First-principles data

| crystal | theory | remark | result |
|---|---|---|---|
| orthorhombic TlI(010) covered by tetragonal MgF₂(100) | r²SCAN+rVV10 | - | work of separation 0.25 J m-2; shortest interatomic distance across the interface 2.76 Å; interface dipole potential step ΔV 0.29 eV |
| trigonal CaCd₂Sb₂(0001) covered by tetragonal CuAl₂(110) | r²SCAN+rVV10 | - | shortest interatomic distance across the interface 2.76 Å; interface dipole potential step ΔV 0.33 eV |
| HgₓZn₁₋ₓS (x = 0.5)/AlAs interface (substrate: Ge(110)) | HSE06+SOC | - | hole barrier from Hg₀.₅Zn₀.₅S into AlAs -0.642 eV; calculated band gap of Hg₀.₅Zn₀.₅S 1.575 eV; calculated band gap of AlAs 1.967 eV |
| Ni(111)/Ta₂O₅(100) (B-type pentoxide structure) | r²SCAN+rVV10 with HSE06 band edges | - | electron Schottky barrier 1.02 eV |
| P63/mmc Li3As(10-10) on Pnma GeSe(100) | r²SCAN+rVV10 with HSE06 band edges | - | hole barrier from Li₃As into GeSe 0.19 eV; electron barrier from GeSe into Li₃As -0.06 eV |
| rhombohedral MgCN₂(11-20)/orthorhombic RuP₂(010) heterojunction | r²SCAN+rVV10 with HSE06 band edges | - | hole barrier from MgCN₂ into RuP₂ -1.28 eV; electron barrier from RuP₂ into MgCN₂ 2.70 eV |
| rhombohedral CaCO₃(21-34)/rhombohedral In₆WO₁₂(12-3-1) heterojunction | r²SCAN+rVV10 with HSE06 band edges | - | hole barrier from CaCO₃ into In₆WO₁₂ 0.53 eV; electron barrier from In₆WO₁₂ into CaCO₃ 3.94 eV |
| tetragonal TiSb₂(110) covered by cubic Nb(110) | r²SCAN+rVV10 | - | work of separation 3.32 J m-2; shortest interatomic distance across the interface 2.69 Å; ΔΦ (Nb relative to TiSb₂) 0.00 eV |
| cubic CaF₂(111) covered by trigonal Ho₂O₂Se(0001) | r²SCAN+rVV10 | - | work of separation 1.77 J m-2; shortest interatomic distance across the interface 2.25 Å; interface dipole potential step ΔV 0.17 eV |
| rhombohedral GeSb₂Te₄(0001) covered by orthorhombic Cu₃Sn(021) | r²SCAN+rVV10 | this method failed a lab check: work of separation | work of separation 0.59 J m-2 |
| monoclinic YTaO₄(001) covered by monoclinic Y₂MoO₆(100) | r²SCAN+rVV10 | - | work of separation 1.85 J m-2; shortest interatomic distance across the interface 1.90 Å; interface dipole potential step ΔV -1.28 eV |
| 1L-In2Se3-oct/1L-SiH | HSE06 with r²SCAN's spin-orbit shift | unreliable, as it has next to no gap | calculated band gap of SiH 2.907 eV; calculated band gap of In₂Se₃-oct 1.504 eV |